| crystal | space group | system | method | remark | result |
|---|---|---|---|---|---|
| SiGe | Iba2 | - | PBEsol | - | mean atomic volume 19.4 Å³/atom |
| AlBN₂ | - | (11-20)-oriented film, approximately 7 Å thick, indexed in the ordered unit cell, with Ga on the outermost Al sites | optB88-vdW | - | calculated E_g (direct) 2.082 eV |
| orthorhombic indium gallium antimonide (In₂Ga₃Sb₅) | Imm2 | (100) surface, 8.9 Å thick film | r2SCAN | - | EA 3.91 eV |
| Hf4ZrS10 | C2/m | sheet, 2 layers | PBE+D3(BJ) | - | ionization energy 6.32 eV |
| rhombohedral GeSb₂Se₂Te₂ | R3m | - | rev-vdW-DF2 | without LO-TO splitting | highest phonon wavenumber at q = 0 (without LO–TO splitting) 183 cm^-1 |
| orthorhombic Sb₂Se₃ | Pnma | nanosheet, 1L | TPSS | doubtful | direction-averaged hole mass m_h (harmonic mean) 0.606 m₀ |
| Ni3Bi4 | C2/m | - | SevenNet-l3i5 (machine-learned potential) | - | mean atomic volume 21.2 Å³/atom |
| trigonal Fe-Co compound FeCo₂ | P-3m1 | - | PBEsol | doubtful | D(E) averaged from about 0.2 eV below to about 0.2 eV above E_F 0.997 states/eV per atom; spin polarization ratio near the Fermi energy -56.87 % |
| (11-20) rhombohedral Tl-In compound TlIn surface | R-3m | 10.4 Å thick film | PBE | - | work function 3.61 eV |
| monoclinic indium gallium phosphide (InGa₃P₄) | Cm | (010) surface, 3.9 Å thick film | PBE0@PBE | - | calculated electronic band gap 3.22 eV |
| VW | Cmmm | - | r2SCAN | doubtful | D(E) averaged from about 0.4 eV below to about 0.4 eV above E_F 0.856 states/eV per atom |
| PtAl | - | (001) film, about 10 Å thick, with Co for the outermost Al | PBE | - | average nearest-neighbor distance ⟨d_NN⟩ 2.545 Å; thickness between the outermost atoms 7.875 Å; separation between a replacement atom and the closest atom in the rest of the thin film 2.560 Å |
| Ni2In3 | P-3m1 | (0001) surface, 15.8 Å film | PW91 | doubtful: it includes the strain energy of another functional's geometry | surface energy σ 0.96 J/m² |
| monoclinic Sn₃Ge₃Si₄ | Cm | point defect Sn_{Ge}⁰ (next to 1 Si and 3 Sn), 30-atom simulation cell | r2SCAN | - | calculated HOMO-LUMO gap 0.000 eV |
| cubic Na-Au compound NaAu | Pm-3m | - | r2SCAN | - | mass per unit volume 8.817 g/cm3; average nearest-neighbor distance ⟨d_NN⟩ 2.997 Å; average distance between Au and its 8 nearest neighbours 2.997 Å; average distance between Na and its 8 nearest neighbours 2.997 Å |
| rhombohedral indium gallium sulfide (InGaS₂) | R3m | nanosheet, 1L | r²SCAN+rVV10 | - | calculated electronic band gap 2.44 eV |
| orthorhombic PtSi | - | point defect Siᵢ⁰, 32-atom supercell, Pt-rich conditions | SevenNet-l3i5 (machine-learned potential) | - | formation energy 3.63 eV |
| In2AsSb | R-3m | neutral As-on-Sb antisite, 28-atom cell, from the pure elements | PBE | - | formation energy -0.01 eV |
| rhombohedral cesium lutetium sulfide (CsLuS₂) | R-3m | (11-20) surface, 7.9 Å thick film | HSE06@PBE | - | ionization energy 4.92 eV |
| NbWO4 | P-421m | (100) surface, 9.9 Å film | r2SCAN | - | EA 5.12 eV |
| monoclinic lead cadmium sulfide (PbCd₄S₅) | C2/m | - | PBEsol | - | lattice parameter along the a axis 12.87 Å; b-axis length 3.893 Å; lattice constant c 9.523 Å |
| hexagonal Sr-Li-Al compound SrLiAl | P6₃/mmc | - | SevenNet-l3i5 (machine-learned potential) | - | G_VRH 12.69 GPa; aggregate Young's modulus Y (VRH) 32.05 GPa; C11 48.79 GPa; C12 20.00 GPa; C13 11.91 GPa; C33 28.21 GPa |
| TiSiTaC3 | Imm2 | neutral C vacancy (next to 2 Si and 2 Ta), 30-atom cell | PBE | - | D(E) averaged from about 0.4 eV below to about 0.4 eV above E_F 0.373 states/eV per atom |
| rhombohedral Ge₇Si | R3m | point defect P_{Ge} (site 3 of 7), substituted fraction x = 1/28 | GFN1-xTB (tight binding) | - | calculated HOMO-LUMO gap 0.000 eV |